Calculated properties

crystal; space group; case; functional; remark; result
rutile titanium dioxide; P4_2/mnm; defect pair of a Ga substitutional on Ti and an O vacancy defect, charge 0, spin 1/2, about C1 symmetry, nucleus: Ga with 5 O at 1.83 to 1.95 Å, part of the defect, 7.3 Å from the atom with the most spin; DD-PBE0 on HSE06 geometries; the defect's images may have set the spin's place; "⁶⁹Ga quadrupolar coupling constant CQ 14.4 MHz; atomic spin population (Voronoi partitioning) 0.000 electrons"
Si(NH2)2(OH)-N(SiH3)2 + NH4⁺/HF2⁻ reaction in water (Si–N cleavage, silicon nitride cluster model); -; 3 extra explicit H2O, [preassociated etchant] = 1 M, associative mechanism; ωB97M-V/C-PCM//B3LYP-D4; this method missed its lab check; "G(INT3, adduct) − G(separated reactants) at 25 °C -56.9 kJ/mol; ΔG(TS4) vs. separated reactants (H transfer, 25 °C) 2.2 kJ/mol; Gibbs free energy of the fourth intermediate (adduct) relative to the separated reactants at 25 °C -7.0 kJ/mol; free energy ΔG at 25 °C of transition state 5 (transfer of hydrogen) relative to the free reactants 26.4 kJ/mol; G(fifth intermediate, adduct) − G(separated reactants) at 25 °C 2.1 kJ/mol; G(TS6, Si-N breaking) − G(separated reactants) at 25 °C 12.8 kJ/mol"